LuCuOS (P4/nmm, tetragonal) / r²SCAN / quadrupole coupling size (Cu): 2.03 MHz / highest NQR line (Cu): 1.01 MHz / field gradient Vzz (O): 1.30 ×10²¹ V/m² / field gradient's asymmetry (O): 0.00 / quadrupole coupling size (O): 0.804 MHz / highest NQR line (O): 0.241 MHz
BaGa2Se4 (I422, tetragonal) / r2SCAN+rVV10 / quadrupole coupling size (Ga): 5.22 MHz / highest NQR line (Ga): 2.85 MHz / field gradient Vzz (Se): -22.3 ×10²¹ V/m² / field gradient's asymmetry (Se): 0.37
Rb2U2HfSe6 (C2/m, monoclinic) / r2SCAN+rVV10 / quadrupole coupling size (Hf): 205 MHz / highest NQR line (Hf): 40.5 MHz
BaSrCo2O6 (P-6m2, hexagonal) / r2SCAN+U / quadrupole coupling size (Sr): 43.0 MHz / highest NQR line (Sr): 7.15 MHz / field gradient Vzz (Co): -12.8 ×10²¹ V/m² / field gradient's asymmetry (Co): 0.89 / quadrupole coupling size (Co): 130 MHz / highest NQR line (Co): 25.6 MHz
Sr2AmNbO6 (P21/c) / r²SCAN / quadrupole coupling size (Nb): 13.4 MHz / highest NQR line (Nb): 2.09 MHz
Ti2MnPdSb2 (R3m) / r²SCAN / quadrupole coupling size (Pd): 34.8 MHz / highest NQR line (Pd): 10.4 MHz
Ca2Ag4ZnAl3 (P-4m2, tetragonal) / r²SCAN / quadrupole coupling size (Zn): 4.70 MHz / highest NQR line (Zn): 1.41 MHz
HfZrCo2 (P4/mmm) / r²SCAN / quadrupole coupling size (Zr): 2.16 MHz / highest NQR line (Zr): 0.647 MHz / field gradient Vzz (Co): 0.03 ×10²¹ V/m²
MgTiPt14 (P4/mmm, tetragonal) / r²SCAN / quadrupole coupling size (Ti): 9.58 MHz / highest NQR line (Ti): 2.05 MHz
HfMoN2 (Pnma, orthorhombic) / r²SCAN / quadrupole coupling size (Mo): 1.95 MHz / highest NQR line (Mo): 0.528 MHz
LaPdPtIn2 (P4/nmm, tetragonal) / r²SCAN / quadrupole coupling size (Pd): 87.5 MHz / highest NQR line (Pd): 26.3 MHz
HfCo4B4 (P42/n, tetragonal) / r²SCAN / quadrupole coupling size (Co): 25.8 MHz / highest NQR line (Co): 5.40 MHz / field gradient Vzz (B): -0.81 ×10²¹ V/m² / field gradient's asymmetry (B): 0.81 / quadrupole coupling size (B): 0.798 MHz / highest NQR line (B): 0.441 MHz
Cs2MgNp2S6 (C2/m, monoclinic) / r2SCAN+rVV10 / quadrupole coupling size (Mg): 1.21 MHz / highest NQR line (Mg): 0.328 MHz
LaScGa3 (Cmcm, orthorhombic) / r²SCAN / quadrupole coupling size (Sc): 11.6 MHz / highest NQR line (Sc): 2.48 MHz
Na4LiIO6 (C2/m, monoclinic) / r²SCAN / quadrupole coupling size (I): 102 MHz / highest NQR line (I): 30.6 MHz
Sc2Mg2C (R-3m, rhombohedral) / r²SCAN / quadrupole coupling size (Mg): 4.10 MHz / highest NQR line (Mg): 1.23 MHz / field gradient Vzz (C): 0.63 ×10²¹ V/m² / field gradient's asymmetry (C): 0.00
TaNbNiRh (P4mm, tetragonal) / r²SCAN / quadrupole coupling size (Nb): 20.4 MHz / highest NQR line (Nb): 3.39 MHz / field gradient Vzz (Ni): -3.86 ×10²¹ V/m² / field gradient's asymmetry (Ni): 0.00 / quadrupole coupling size (Ni): 15.1 MHz / highest NQR line (Ni): 7.55 MHz
KGaCl4 (potassium tetrachlorogallate) (Pnna, orthorhombic) / r2SCAN+rVV10 / quadrupole coupling size (Ga): 5.77 MHz / highest NQR line (Ga): 3.00 MHz
CuMgAuO4 (Imma, orthorhombic) / r2SCAN+U / quadrupole coupling size (Mg): 1.72 MHz / highest NQR line (Mg): 0.478 MHz
BaLaAu2Sb2 (P63/mmc, hexagonal) / r2SCAN+rVV10 / quadrupole coupling size (La): 23.9 MHz / highest NQR line (La): 5.13 MHz / field gradient Vzz (Sb): -19.4 ×10²¹ V/m² / field gradient's asymmetry (Sb): 0.00 / quadrupole coupling size (Sb): 255 MHz / highest NQR line (Sb): 76.5 MHz
Rb4RuH6 (R-3c) / r²SCAN / quadrupole coupling size (H): 0.053 MHz / highest NQR line (H): 0.041 MHz
BaCaHgCl6 (P-31c, trigonal) / r2SCAN+rVV10 / quadrupole coupling size (Ca): 0.114 MHz / highest NQR line (Ca): 0.024 MHz / field gradient Vzz (Cl): 7.36 ×10²¹ V/m² / field gradient's asymmetry (Cl): 0.66 / quadrupole coupling size (Cl): 14.5 MHz / highest NQR line (Cl): 7.78 MHz
InCrF4 (C2/c, monoclinic) / r2SCAN+U / quadrupole coupling size (Cr): 15.5 MHz / highest NQR line (Cr): 7.77 MHz
Tm2O2S (thulium oxysulfide) (P-3m1, trigonal) / r²SCAN / quadrupole coupling size (S): 3.14 MHz / highest NQR line (S): 1.57 MHz